First-principles data

NiMnCo2Fe6 (P4mm)
functional: rVV10
density of states within about 0.2 eV of the Fermi level: 1.067 states/eV per atom
spin polarisation near the Fermi level: -23.37 %
largest spin moment on one atom: 2.677 μB

AlAu5NiRu (Pmm2)
functional: SevenNet-l3i5 (machine-learned potential)
remark: without LO-TO splitting
highest zone-center phonon: 225 cm⁻¹

Pb2ZnMg3S4Se2 (P1), under biaxial strain of +1.5% in the (001) plane
functional: PBEsol
electron effective mass: 0.59 electron masses

MnCa2Se3 (Cmcm), nonmagnetic calculation
functional: r²SCAN
lattice constant a: 4.023 Å
lattice constant b: 12.66 Å
lattice constant c: 11.25 Å
density: 4.313 g/cm³
mean distance to the nearest neighbour: 2.545 Å

Pd2C (I4/mcm)
functional: HSE06
remark: doubtful
calculated band gap: 0.0 eV

Al2SeS (Cm)
functional: SCAN
electron effective mass: 0.48 electron masses

IrTa2 (I4/mmm)
functional: revTPSS
density of states within about 0.2 eV of the Fermi level: 0.941 states/eV per atom
mean Fermi velocity: 3.796 10⁵ m/s

Ag2TlRbTe2 (P-3m1)
functional: PBEsol
formation energy: -0.4 eV per atom